Computed values

When CdMnSeTe in R-3m is calculated with LDA, the formation energy per atom is -0.11 eV per atom.
We ran GGA-PBEsol on La2NiTiO6 in P4/mmm and found that its formation energy per atom is -2.87 eV per atom.
We ran RPBE on ordered Zr0.5Ti0.5S2 in P-4m2 (P = 2 GPa) and found that its volume is 19.7 Å3/atom.
We ran PBE+D2 on MgIn2Se4 in R-3m and found that its calculated direct gap Eg,dir is 0.415 eV.
We ran MEAM (force field) on CoFe2Mn in R-3m and found that its bulk modulus K is 176 GPa.
When InLi3Mn2O6 in C2/m is calculated with PBE+U, the largest local magnetic moment (spin contribution) is 3.850 μB.
When Li2AgP in P63/mmc (at 3 GPa) is calculated with MACE-MPA-0 (machine-learned potential), the volume is 15.0 Å3/atom.
We ran r²SCAN on Ca2CeS6W in P4/mmm (remark: doubtful) and found that its magnetic moment is 0.16 μ_B/atom.
We ran r²SCAN on Cu2S4TiZn in I-42m (remark: doubtful) and found that its hole effective mass mh* harmonically averaged over directions is 2.526 m₀.
When N6Nb3Ta2V in P3m1 is calculated with PET-MAD-S 1.6 (machine-learned potential), the isotropic shear modulus μ (Hill approximation) is 218.1 GPa, the VRH Young's modulus is 523.3 GPa, the elastic stiffness coefficient c11 is 553.4 GPa, the elastic stiffness coefficient c12 is 158.8 GPa, the elastic stiffness coefficient c13 is 117.5 GPa and the elastic stiffness coefficient c33 is 731.8 GPa.
We ran GGA-PBE on AsGa3Sb2 in I-4m2 and found that its formation energy per atom is -0.21 eV per atom.
We ran GGA-PBE on AlGa2O6Sc in R3 and found that its lattice parameter a is 5.093 Å, its cell parameter along the c axis is 13.58 Å, its D_calc is 5.018 g/cm3, its average distance from each atom to its closest neighbor is 1.942 Å, its shortest O–neighbor distance in the first coordination shell is 1.907 Å and its longest O–X distance (X = first-shell neighbor) is 2.204 Å.
When Li2AuCl3 in P-3m1 is calculated with GGA-PBEsol, the formation energy per atom is -1.14 eV per atom.
We ran r²SCAN on NiPtV in Pmmm ((001) biaxial strain, ε = +1.5%) and found that its calculated VBM–CBM gap is 0.00 eV.
When PbS2Zn in P-6m2 is calculated with rVV10 (remark: doubtful), the electron effective mass m* is 0.19 m₀.
When AsGePPb in R3m is calculated with LDA (remark: doubtful: the gap is so narrow that the bands may be inverted), the electron effective mass m* is 0.32 m₀.